First-principles data

- AgPbAlAs2 (space group Pmmm): PET-OMat-S (machine-learned potential) heat of formation 0.17 eV/atom
- RhCuAl4 (space group P4/mmm, No. 123): vdW-DF-cx (remark: doubtful: it includes the strain energy of another functional's geometry) heat of formation -0.28 eV/atom
- SbSeS (space group C2/m, No. 12): PBE+D3(BJ) heat of formation -0.28 eV/atom
- Mg4HgO5 (space group R-3m, No. 166): PBE heat of formation -2.12 eV/atom
- WNbSi2 (space group R-3m, No. 166): revTPSS (remark: doubtful: it includes the strain energy of another functional's geometry) heat of formation 0.15 eV/atom
- Pb3Si2C (space group I-4m2, No. 119): LDA heat of formation 0.91 eV/atom
- Nb2WO6 (space group P42/mnm, No. 136): LDA (remark: doubtful: it includes the strain energy of another functional's geometry) heat of formation -2.76 eV/atom
- KHgBr3 (space group R3c, No. 161): LAK (remark: doubtful: it includes the strain energy of another functional's geometry) heat of formation -1.18 eV/atom; vs measured: KHgBr3 (phase not stated): formation enthalpy -550.2 kJ/mol